•Si≡Si_2O centre near the interface of Si(001)/SiO2/Al:HfO2, 0.5 Å into the Si from interface 4, the lower (001) face of Si against SiO2, Fermi level at the VBM of Si, against H2 molecules | HISS (remark: one site in one model; not checked against measurements) | formation energy in charge state +1, referenced to the H-passivated site 1.06 eV | formation energy in charge state 0, referenced to the H-passivated site 1.45 eV | formation energy in charge state -1, referenced to the H-passivated site 2.94 eV
gaseous YCl3(NCMe), name: (acetonitrile)trichloroyttrium | B2GP-PLYP-D3(BJ)//ωB97X-D3(BJ) (remark: not checked against measurements) | vertical ionization energy 10.41 eV | ionization energy (adiabatic) 9.62 eV | vertical EA 0.27 eV | adiabatic electron affinity 1.28 eV | anion vertical detachment energy 2.74 eV